{"compound": "CsSrBr3 (cesium strontium bromide)", "space_group": "Cm, monoclinic", "system": "lattice fixed to that of CsSrI3", "method": "LDA", "remark": "doubtful: the cells may differ in a second way, such as a distortion that only some of them made, so their differences needn't come from the stated change", "reciprocal of the direction-averaged inverse hole effective mass [m_e]": 2.304}